Computed values

| crystal | symmetry | functional | zero-frequency dielectric constant ε(0) given to AMSET | effective polar-optical-phonon (POP) energy [meV] |
|---|---|---|---|---|
| Mg2Ge3O8 | C2/m | phonons at Γ and the response to a field (r2SCAN) | 9.3 | 82 |
| cristobalite-type BAsO4 | I-4 | phonons at Γ and the response to a field (r2SCAN) | 5.4 | 98 |